trigonal Sn4C3Ge (space group #156), -1% [1-100] uniaxial strain by rev-vdW-DF2 → average transverse strain 0.259 %